According to one-shot HSE06 on r²SCAN+rVV10 orbitals and geometries, an antipolar Pbca HfO<sub>2</sub> (210) slab in vacuum (12 cation layers) (orientation given in the axes of a 10.0 × 5.2 × 5.0 Å cell, both faces clean) (remark: not checked against measurements; the k-mesh can miss a band edge) has an EA (bulk band edge, mean of both faces) of 0.98 eV. According to r²SCAN+rVV10, an antipolar Pbca ZrO<sub>2</sub> (100) slab in vacuum (6 cation layers) (top and bottom surfaces each with 4 H<sub>2</sub>O added per 27 Å², Miller indices of the 10.1 × 5.3 × 5.1 Å cell) (remark: not checked against measurements; some molecules are loosely bound and turn easily; sensitive to the arrangement of H; the k-mesh can miss a band edge) has an EA (bulk band edge, mean of both faces) of 3.58 eV. At the one-shot HSE06 on r²SCAN+rVV10 orbitals and geometries level, a free-standing (001) film of 6 cation layers cut from polar orthorhombic (Pca21) Hf0.5Zr0.5O2 (polar axis c, Hf and Zr in alternate planes, with 2 H2O taken up on each face and 1 × (H⁺ taken off on the positive face and H⁺ added on the negative face) per 26 Å² cell) (remark: not checked against measurements; sensitive to the arrangement of H; the k-mesh can miss a band edge) shows a χ (bulk CBM, P⁺ surface) of 0.94 eV and a χ (bulk CBM, P⁻ surface) of 0.40 eV.